FrNa2AsS4 (space group I-42m), (100) surface, 10.8 Å film | HSE06 hybrid DFT | calculated band gap: 3.28 eV
tetragonal In1 La1 O1 (space group No. 129), (100)-oriented surface, film thickness 4.0 Å | HSE06 hybrid DFT | calculated band gap: 0.00 eV
trigonal Ag2 Mg3 Rh1 (space group No. 164), (10-10)-oriented surface, film thickness 11.8 Å | BLYP | calculated band gap: 0.00 eV
orthorhombic Cr1 Ir5 (space group No. 38) | HSE06 hybrid DFT | calculated band gap: 0.00 eV
monoclinic Mo1 S4 V1 (space group No. 8) | r2SCAN meta-GGA | calculated band gap: 0.00 eV
As1 Pd1 Rh1, (10-10)-oriented film, around 11 Å in thickness, indices relative to the ordered structure's axes, outermost Pd exchanged for Cu | DFT (PBEsol) | calculated band gap: 0.00 eV
monoclinic Au1 Ba1 Sb1 Se3 (space group No. 11) | HSE06 hybrid DFT | calculated band gap: 0.00 eV
monoclinic S2 Sb6 Se2 Te5 (space group No. 12), 2D slab, layer count 2 | HSE06+D3(BJ) | calculated band gap: 0.84 eV
Fr3Sb (space group I4/mmm) | HSE06 hybrid DFT | calculated band gap: 0.48 eV
Nb10CuRh (space group C2/m) | HSE06 hybrid DFT | calculated band gap: 0.00 eV
Hf2TaS3Se3 (space group R3) | r2SCAN+rVV10 | calculated band gap: 0.00 eV
YLu3Zn4P4O4 (space group Pm) | r2SCAN meta-GGA | calculated band gap: 1.39 eV
tetragonal Hg2 S1 Se1 (space group No. 122), (110)-oriented surface, film thickness 10.6 Å | PBEsol+D3(BJ) | calculated band gap: 0.40 eV
trigonal Ca1 Mg1 O8 S2 (space group No. 164) | HSE06 hybrid DFT | calculated band gap: 7.87 eV
orthorhombic Ir2 Si1 Zr1 (space group No. 63), (001)-oriented surface, film thickness 6.9 Å | vdW-DF | calculated band gap: 0.00 eV
monoclinic Al2 As2 Ga3 N3 (space group No. 8) | SCAN+rVV10 | calculated band gap: 0.00 eV